Computed values

Task: estimate the DFT-r2SCAN result for Y₃ZrO₆ (R-3).
Answer: principal component of the electric field gradient at the yttrium site -6.69 ×10²¹ V/m² and electric field gradient asymmetry η at the yttrium nucleus 0.93

Task: estimate the DFT-r2SCAN result for HfTiFe2 (P4/mmm).
Answer: volume-normalised absorption cross-section of a small spherical particle in water over 400–700 nm 7.2 μm²/μm³ and volume-normalised absorption cross-section of a small spherical particle in water over 700–1350 nm 3.1 μm²/μm³

Task: estimate the r2SCAN+rVV10 result for C₃₀H₃₂N₂O₂S₂Si₂ (P-1).
Answer: C 2p orbital occupancy per atom 2.9, C 2p-band center vs. VBM (occupied states) -5.01 eV, O 2p orbital occupancy per atom 4.1, O 2p-band center vs. VBM (occupied states) -5.09 eV, S 3p orbital occupancy per atom 3.7 and S 3p-band center vs. VBM (occupied states) -4.13 eV

Task: estimate the DFT-r2SCAN result for Mg₃Pd₄In₂ (P-3m1).
Answer: elastic constant C11 182 GPa, elastic constant C12 82.3 GPa, elastic constant C13 62.2 GPa, elastic constant C33 174 GPa, elastic constant C44 27.9 GPa and elastic constant C14 -30.7 GPa

Task: estimate the DFT-r2SCAN result for CsBaPO₄ (P2₁/m).
Answer: average partial charge on cesium by Bader partitioning 0.89 e, average partial charge on barium by Bader partitioning 1.64 e, average partial charge on phosphorus by Bader partitioning 3.83 e and average partial charge on oxygen by Bader partitioning -1.59 e

Task: estimate the DFT-r2SCAN result for monoclinic Sr₂ScSbO₆.
Answer: Sc quadrupolar coupling constant CQ (absolute value) 1.43 MHz, Sc NQR frequency ν_NQR (highest line) 0.286 MHz, principal component of the electric field gradient at the antimony site 0.48 ×10²¹ V/m², electric field gradient asymmetry η at the antimony nucleus 0.44, Sb quadrupolar coupling constant CQ (absolute value) 6.28 MHz and Sb NQR frequency ν_NQR (highest line) 1.82 MHz

Task: estimate the DFT-r2SCAN result for Nb3Mn3N (I41md).
Answer: nearest-neighbour Nb–N distance 2.18 Å and shortest Mn–Mn bond length 2.40 Å

Task: estimate the DFT-r2SCAN result for Sr₂Ag₆ZnGa (C2/m).
Answer: average partial charge on strontium by Bader partitioning 1.44 e, average partial charge on silver by Bader partitioning -0.48 e, average partial charge on zinc by Bader partitioning 0.04 e and average partial charge on gallium by Bader partitioning -0.05 e

Task: estimate the DFT-HSE06 result for BaLa₂RuO₇ (P2₁/c).
Answer: computed smallest direct band-gap energy Eg,dir 1.31 eV

Task: estimate the r2SCAN+U+rVV10 result for TlFeO₂Br₂ (Pmm2).
Answer: net magnetization 0.00 Bohr magnetons per atom

Task: estimate the r2SCAN+rVV10 result for AgBi2S4 (Fd-3m).
Answer: D(EF) with spin-orbit interaction 0.49 per eV per atom

Q: What does DFT-r2SCAN give for La₂Rh₄GeSi₃ (P-4m2)?
A: The volume-normalised absorption cross-section of a small spherical particle in water over 400–700 nm is 20 μm²/μm³ and the volume-normalised absorption cross-section of a small spherical particle in water over 700–1350 nm is 6.0 μm²/μm³.